{"formula": "methylated a-SiO2 representing SiOCH, with surface densities of 2.8 nm⁻² for Si-CH3 and 1.4 nm⁻² for OH", "case": "reaction O-H* + Mn(iPr-amd)2 → O-Mn(iPr-amd)* + HiPr-amd (Mn(iPr-amd)2 = bis(N,N'-diisopropylacetamidinato)manganese) at a full inhibitor layer of (dimethylamino)trimethylsilane (bound by SiMe3(NMe2) + H* → SiC3H9* + C2H7N; 0.7 per nm²), A = 1.45 nm², P = 10 Pa", "xc": "transition-state theory on rev-vdW-DF2//r²SCAN+rVV10", "remark": "not checked against measurements; one patch of a glass that a learned potential made; the slab may have a lower form; with estimated vibrations", "Arrhenius activation energy for product desorption into the gas phase at 250 °C [eV]": 1.44, "log10 of the first-order rate constant for desorption of the gaseous product in s⁻¹ at 250 °C": 5.9}
{"formula": "amorphous HfO2 with 6.7 OH per 100 Å² of surface", "case": "reaction O-H* + SiCl4 → O-SiCl3* + HCl, A = 1.19 nm², P = 10 Pa", "xc": "transition-state theory on ωB97M-V//r²SCAN+rVV10", "remark": "not checked against measurements; one patch of a glass that a learned potential made", "Arrhenius activation energy for product desorption into the gas phase at 250 °C [eV]": 0.21, "log10 of the first-order rate constant for desorption of the gaseous product in s⁻¹ at 250 °C": 12.9}
{"formula": "β-Si3N4(0001) with 6.0 OH and 6.0 NH per nm², carrying the product of O-H* + Ru(dmpd)2 → O-Ru(dmpd)* + Hdmpd", "case": "reaction Ru(dmpd)* + H2 → RuH* + Hdmpd, A = 1.50 nm², P = 10 Pa", "xc": "transition-state theory on HSE06-D3(BJ)//r²SCAN+rVV10", "remark": "not checked against measurements; the precursor's own reaction is doubtful; the slab has a lower form", "Arrhenius activation energy for product desorption into the gas phase at 250 °C [eV]": 2.47, "log10 of the first-order rate constant for desorption of the gaseous product in s⁻¹ at 250 °C": -3.0}
{"formula": "amorphous MoO3 with 4.1 OH per nm² (a model of molybdenum's native oxide)", "case": "reaction RuCp2 → C10H9Ru* + H* (by C-H scission, and then H2O leaves to the gas, taking the surface's OH with it; RuCp2 = bis(cyclopentadienyl)ruthenium), 1.46 nm² cell, gas at 10 Pa", "xc": "transition-state theory on optB88-vdW//r²SCAN+rVV10", "remark": "not checked against measurements; a structure isn't fully relaxed; one patch of a glass that a learned potential made; the path was followed in a higher electronic state; with estimated vibrations", "Arrhenius activation energy for product desorption into the gas phase at 250 °C [eV]": 1.60, "log10 of the first-order rate constant for desorption of the gaseous product in s⁻¹ at 250 °C": 1.8}
{"formula": "H-passivated 4H-SiC(0001) with one H atom per top-layer Si", "case": "reaction Ru(tmm)(CO)3 → Ru(tmm)(CO)2* + CO (Ru(tmm)(CO)3 = tricarbonyl(trimethylenemethane)ruthenium), A = 0.98 nm², P = 10 Pa", "xc": "transition-state theory on rev-vdW-DF2//r²SCAN+rVV10", "remark": "not checked against measurements; on the hexagonally stacked one of this polytype's two terraces", "Arrhenius activation energy for product desorption into the gas phase at 250 °C [eV]": 0.05, "log10 of the first-order rate constant for desorption of the gaseous product in s⁻¹ at 250 °C": 12.8}
{"formula": "Cu2O(100) with 5.6 bridging OH per nm² (a model of copper's native oxide), carrying the product of O-H* + CoCp2 → O-Co(C5H5)* + CpH", "case": "reaction Co(C5H5)* + H2 → CoH* + CpH, 1.43 nm² cell, gas at 10 Pa", "xc": "transition-state theory on optB88-vdW//r²SCAN+rVV10", "remark": "not checked against measurements; its electronic state is in doubt; the precursor's own reaction is doubtful", "Arrhenius activation energy for product desorption into the gas phase at 250 °C [eV]": 1.78, "log10 of the first-order rate constant for desorption of the gaseous product in s⁻¹ at 250 °C": 1.1}
{"formula": "bare TiN(100)", "case": "reaction Mo(cht)(CO)3 → Mo(cht)(CO)2* + CO* (and then CO leaves to the gas; Mo(cht)(CO)3 = tricarbonyl(cycloheptatriene)molybdenum) at a full inhibitor layer of bis(dimethylamino)dimethylsilane (bound by SiMe2(NMe2)2 → SiC4H12N* + C2H6N*; 1.1 per nm²), less one molecule per cell,, 1.78 nm² cell, gas at 10 Pa", "xc": "transition-state theory on optB88-vdW//r²SCAN+rVV10", "remark": "not checked against measurements; with estimated vibrations", "Arrhenius activation energy for product desorption into the gas phase at 250 °C [eV]": 0.95, "log10 of the first-order rate constant for desorption of the gaseous product in s⁻¹ at 250 °C": 6.6}
{"formula": "bare C54-TiSi2(001)", "case": "reaction C4H9S* + H2O → BuSH + OH* at a full inhibitor layer of butanethiol (bound by BuSH → C4H9S* + H*; 5.1 per nm²), 1.57 nm² cell, gas at 10 Pa", "xc": "transition-state theory on rev-vdW-DF2//r²SCAN+rVV10", "remark": "r2SCAN+rVV10 missed its lab check on layers' densities and losses; the slab has a lower form", "Arrhenius activation energy for product desorption into the gas phase at 250 °C [eV]": 0.69, "log10 of the first-order rate constant for desorption of the gaseous product in s⁻¹ at 250 °C": 12.0}
{"formula": "clean Mo(110)", "case": "reaction [O]* + Mo(CO)6 → [O]Mo(CO)5* + CO at a full inhibitor layer of acetic acid (bound by AcOH → C2H3O* + O* + ½ H2; 3.9 per nm²), A = 1.54 nm², P = 10 Pa", "xc": "transition-state theory on rev-vdW-DF2//r²SCAN+rVV10", "remark": "not checked against measurements; with estimated vibrations", "Arrhenius activation energy for product desorption into the gas phase at 250 °C [eV]": 1.14, "log10 of the first-order rate constant for desorption of the gaseous product in s⁻¹ at 250 °C": 8.0}
{"formula": "clean Cu(111)", "case": "reaction C2H5S2* → C2H4S + SH* at a full inhibitor layer of 1,2-ethanedithiol (bound by ethanedithiol → C2H5S2* + ½ H2; 6.1 per nm²), supercell area of 1.48 nm²", "xc": "transition-state theory on r²SCAN+rVV10", "remark": "this method missed its lab check on layers' densities and losses; with estimated vibrations", "Arrhenius activation energy for product desorption into the gas phase at 250 °C [eV]": 0.44, "log10 of the pre-exponential factor for product desorption in s⁻¹ at 250 °C": 17.1, "log10 of the first-order rate constant for desorption of the gaseous product in s⁻¹ at 250 °C": 12.8}
{"formula": "clean Ru(0001)", "case": "reaction C3H8ClSi* + H2O → SiMe3Cl + OH* at a full inhibitor layer of chlorotrimethylsilane (bound by SiMe3Cl → SiC3H8Cl* + ½ H2; 2.5 per nm²), A = 1.57 nm², P = 10 Pa", "xc": "transition-state theory on r²SCAN+rVV10", "remark": "this method missed its lab check on layers' densities and losses; other bonds change too; some of the layer's molecules broke further as it was packed", "Arrhenius activation energy for product desorption into the gas phase at 250 °C [eV]": 0.74, "log10 of the pre-exponential factor for product desorption in s⁻¹ at 250 °C": 16.2, "log10 of the first-order rate constant for desorption of the gaseous product in s⁻¹ at 250 °C": 9.1}
{"formula": "bare Co(0001)", "case": "reaction C6H9* + H2O → hexyne + OH* at a full inhibitor layer of 3-hexyne (bound by hexyne → C6H9* + ½ H2; 3.4 per nm²), 1.47 nm² cell, gas at 10 Pa", "xc": "transition-state theory on optB88-vdW//r²SCAN+rVV10", "remark": "r2SCAN+rVV10 missed its lab check on layers' densities and losses", "Arrhenius activation energy for product desorption into the gas phase at 250 °C [eV]": 1.23, "log10 of the first-order rate constant for desorption of the gaseous product in s⁻¹ at 250 °C": 8.8}